Computed values

WV2O6 (space group P42/mnm), (001) surface, 17.2 Å film by r²SCAN → calculated electronic band gap 0.00 eV